Crystal; System; Method; Substitution energy [eV]
orthorhombic CZGS; Cd_Cu defect, site fraction 1/8; PBEsol; 0.7